Computed values

SrCdAsH (P63mc) was studied in HSE06, where its calculated min. direct gap equals 1.84 eV and its calculated band-gap energy (incl. SOC) equals 1.75 eV.
Within HSE06, MgBeS2 (magnesium beryllium sulfide) (#115) is found to have a calculated min. direct gap of 4.24 eV and a calculated band-gap energy (incl. SOC) of 4.21 eV.
Within r2SCAN+rVV10, Rb2PaI6 (Fm-3m) is found to have a calculated min. direct gap of 1.14 eV and a calculated band-gap energy (incl. SOC) of 0.93 eV.
manganese tribromide (#2) was studied in HSE06, where its calculated min. direct gap equals 1.48 eV.